Calculated properties

Q: What does a symmetry test for piezoelectricity give for Na4Nb3SbO12 in R-3, rhombohedral?
A: The max. harvester FoM e31,f²/ε is 0.0 GPa, the hydrostatic piezoelectric coefficient dh is 0.0 pC/N, the maximum shear-mode piezoelectric charge coefficient is 0.0 pC/N and the largest squared coupling factor of the thickness-shear mode is 0.0 %.

Q: What does DFT-HSE06 give for CsWO3F in Cm, monoclinic?
A: The calculated band-gap energy is 3.17 eV.

Q: What does DFT-HSE06 give for PbTa2O6 in P-31m?
A: The net magnetization is 0.00 Bohr magnetons per atom.

Task: estimate the DFT-PBE result for Na2ZnSi5 in I-42d, tetragonal.
Answer: atomic volume 19.3 Å3/atom

Q: What does r2SCAN+rVV10 give for KLiS in P4/nmm, tetragonal?
A: The ρ is 2.04 g/cc, the energy above the lowest-energy combination of other phases is -51 meV atom⁻¹ and the cohesive energy is 3.32 eV atom⁻¹.

Q: What does DFT-r2SCAN give for SnNbS2 in P-6m2, hexagonal?
A: The net magnetization is 0.00 Bohr magnetons per atom.

Task: estimate the r2SCAN with the coupling to phonons result for RaAgO2 in P4/mmm, tetragonal.
Answer: r2SCAN Sommerfeld coefficient 1.95 mJ/(mol K²)

Task: estimate the DFT-r2SCAN result for Nb2In7C in R-3m.
Answer: formation energy -0.20 eV atom⁻¹

Task: estimate the vdW-DF3-opt2 result for AuPO3 in C2221.
Answer: formation energy -1.45 eV atom⁻¹

Q: What does r2SCAN+rVV10 give for SbTe in P-3m1, trigonal?
A: The mean absorption cross section per unit volume of a small sphere in water at wavelengths from 400 to 700 nm is 7.1 μm² per μm³.

Q: What does DFT-r2SCAN give for Ca2La3Ge3 in P6_3/mcm, hexagonal?
A: The charge-current spin polarization Pj (majority spin positive) is 36 %, the ωp,min over all directions is 1.17 eV, the highest Drude plasma frequency along any direction is 1.36 eV, the ρλ product is 119.8 10⁻¹⁶ Ω m², the ρ × λ (best axis) is 117.5 10⁻¹⁶ Ω m² and the resistivity times electron mean free path along the axis where the product is largest is 121.0 10⁻¹⁶ Ω m².

Task: estimate the DFT-HSE06 result for Li2TiCl6 in C2/m.
Answer: calculated minimum direct band gap 3.48 eV

Q: What does r2SCAN+rVV10 give for CsNbB2O6 in Pmn2_1, orthorhombic (remark: without LO-TO splitting)?
A: The maximum zone-center phonon frequency (no LO-TO splitting) is 1520 cm-1.

Task: estimate the the Bethe-Salpeter equation (on r2SCAN's bands, from HSE06's gap) result for Ba4SnS4F4 in I-42m, tetragonal (gap: HSE06).
Answer: excitation energy of the lowest bright exciton (using the HSE06 band gap) 2.81 eV

Task: estimate the r2SCAN+rVV10 result for Li3F2 in P-3m1, trigonal.
Answer: ρ 1.93 g/cc, cohesive energy 3.81 eV atom⁻¹ and D(EF) 0.073 per eV per atom

Q: What does r2SCAN+rVV10 give for orthorhombic indium monosulfide?
A: The electron effective mass for density of states calculations is 0.54 mₑ, the minimum directional electron effective mass is 0.17 mₑ, the largest principal value of the conduction-band effective mass tensor is 0.51 mₑ, the splitting between the lowest and next conduction bands at the conduction band minimum is 0.99 eV, the hole density-of-states effective mass is 0.75 mₑ and the smallest principal effective mass of holes is 0.30 mₑ.
In experiments on it, the electron mass is 0.4 m_e (orthorhombic).